First-principles data

rhombohedral Al4 O16 V7 in R-3m | r²SCAN | theoretical bandgap: 0.3 eV
tetragonal Al2 Cs1 Ga1 Ge1 Ir4 in P4/nmm | r2SCAN+rVV10 | theoretical density: 11.35 g/cm^3 | ΔE vs. competing phases: 21 meV atom⁻¹ | cohesive energy per atom: 5.72 eV atom⁻¹ | N(EF): 0.26 per eV per atom
tetragonal Ga1 Ge3 Ni2 in P-4m2, H interstitial (H(i)) | r²SCAN | total magnetic moment of the cell with one extra H atom relative to the pristine cell: 0.00 μB
hexagonal Mn1 Mo1 P1 in P-62m | r²SCAN | V/N: 13 A^3/atom
tetragonal Al4 B24 Ba1 Ge2 W24 in P-42m | r²SCAN | V/N: 12 A^3/atom
Cs6PtGa4S10 in C2/m | r²SCAN | magnetization M: 0.0 μB per atom
orthorhombic K2 Te2 Zn1 in Ibam | r²SCAN | G: 9 GPa | Young's modulus E: 24 GPa
tetragonal Ag1 As2 In3 Te2 in P-4m2 | r2SCAN+rVV10 | heat of formation: -0.3 eV atom⁻¹
orthorhombic B1 Co1 Ta1 in Pnma | r²SCAN | V/N: 11 A^3/atom
cubic Pd16 Si7 Y6 in Fm-3m, C interstitial (C(i)) | r²SCAN | C–host binding energy for a single guest atom: 0.40 eV | V(host + one C atom) − V(host): -1.3 Å³ | total magnetic moment of the cell with one extra C atom relative to the pristine cell: 0.00 μB
triclinic Ba1 O3 Ti1 in P-1 | HSE | theoretical Eg (direct): 5.87 eV | theoretical energy gap including spin-orbit interaction: 5.84 eV | theoretical density: 4.35 g/cm^3 | ΔE vs. competing phases: 27 meV atom⁻¹ [experiment: Ba1 O3 Ti1 (P4mm): smallest direct gap 3.05 eV (298 K, optical absorption), band gap 3.3 eV (n-type); Ba1 O3 Ti1 (phase not stated): density 6.02 g/cm³ (with 0.45 wt% Fe2O3)]
Dy2O3 in Pnma, (111) surface | r²SCAN | surface energy per unit area: 1.2 J m-2
tetragonal Cu2 Na1 O12 Ta4 in P-4m2 | r²SCAN | theoretical density: 8.13 g/cm^3 | ΔE vs. competing phases: 31 meV atom⁻¹ | cohesive energy per atom: 6.50 eV atom⁻¹ | N(EF): 0.22 per eV per atom
TaNi2Ru in Ama2 | r²SCAN | theoretical bandgap: 0.0 eV
L10 CoNi (001) surface | r²SCAN | surface energy per unit area: 2.7 J m-2
Ta5Tl2Te2 in I4/mmm | GGA-PBEsol | theoretical density: 13.03 g/cm^3 | N(EF): 0.74 per eV per atom
orthorhombic Al1 F4 In1 in Pnma | r²SCAN | V/N: 14 A^3/atom
trigonal Ba1 O2 Zn1 (01-12) surface in P3_121 | r²SCAN (remark: on (01−12), C next to Ba, H to O) | r²SCAN co-adsorption energy of adjacent CH4 fragments: 0.38 eV
tetragonal Al4 Ge3 Ru8 Si3 in P4mm | r²SCAN | theoretical density: 8.15 g/cm^3 | ΔE vs. competing phases: 54 meV atom⁻¹ | cohesive energy per atom: 5.61 eV atom⁻¹ | N(EF): 0.40 per eV per atom
orthorhombic Lu2 O5 Ti1 in Cmcm | HSE | theoretical bandgap: 4.8 eV
cubic Al8 Cu3 Ni1 in Pm-3m | r²SCAN | bulk modulus K: 111 GPa
tetragonal Al1 Mo1 Si1 (001) surface in I4mm | r²SCAN | surface energy per unit area: 1.5 J m-2
tetragonal Cr1 Na3 O4 (111) surface in P-42m | r²SCAN | surface energy per unit area: 0.5 J m-2
tetragonal La5 N14 Th3 Ti4 in P4mm | r²SCAN | G: 85 GPa | Young's modulus E: 218 GPa